Computed values

HSE predicts that As substituting for Pd (4-fold site) in Pd2Si (P31m) (1 in 18) has a density of states within about 0.4 eV of the Fermi level of 0.175 states/eV per atom.